First-principles data

amorphous InGaZnO₄ cooled from the melt at 270 K/ps, In atom (bonded to 5 O at 2.08 to 2.20 Å), pristine, quenched model 8 / r2SCAN (remark: such values missed their lab check, which had only other elements; a learned potential made the glass) / quadrupole coupling constant C_Q of ¹¹⁵In: 261 MHz / EFG asymmetry parameter η: 0.59